CdSnO<sub>2</sub> [P2<sub>1</sub>/m] by PBE+D3(BJ) => shortest distance from Cd to its first shell of neighbours 2.260 Å, longest distance from Cd to its first shell of neighbours 2.444 Å